Simulation summary

At the HSE level, a Ga vacancy near the interface of HfO2 on GaAs(110) (1.1 Å into the GaAs from interface 2, the lower (110) face of GaAs against HfO2, at a site bonded to 3 As + 1 O) (remark: one site in one model; the defect moves or rebonds away from this site; this method missed its lab check) shows a U_eff (q = 0) of 0.13 eV.

At the LAK on r²SCAN geometries level, an O atom (bonded to 1 Ga and 3 Zn; 3.26 Å from the defect) at an O vacancy (charge 0; the missing O was bonded to 4 Zn; nearest metals Zn at 1.5 Å, Zn at 1.6 Å, Zn at 1.9 Å, Zn at 2.2 Å and Zn at 3.1 Å) in a-Ga-Zn-O (cation ratio Ga:Zn = 1:2) (remark: such values missed their lab check; a learned potential made the glass) shows a ¹⁷O NMR quadrupolar coupling parameter C_Q of 3.12 MHz.

According to HSE, the (Sr_Hf–Mg_Hf) defect complex in HfZrO4 (space group Pc, monoclinic) (polar orthorhombic phase, Hf and Zr in alternate (001) planes, charge -1, spin 1/2, about C1 symmetry, nucleus: O with 1 O at 1.33 Å, 1 Mg at 2.04 Å, 1 Sr at 2.42 Å and 1 Zr at 2.50 Å, 1.33 Å from the atom with the most spin) (remark: this charge is never the stable one) has an isotropic part of the ¹⁷O hyperfine tensor of -42.0 MHz, a ¹⁷O anisotropic hfi parameter (A∥ − a)/2 of -81.5 MHz, a Voronoi spin population of the atom of 0.444 electrons, an atomic s spin population ρs (PAW sphere) of 0.008 electrons and a spin-up minus spin-down p occupation in the atom's PAW sphere of 0.382 electrons.

According to r²SCAN+rVV10, the reaction Br* + H* → HBr (ligand's removal by adsorbed hydrogen; following HBr → Br* + H*) on bare Al(111) facet (1.10 nm² supercell) has a ZPE correction to the activation barrier, measured from the start of the path of -0.10 eV and a ZPE correction to the reaction energy, with separated products as the final state of 0.01 eV.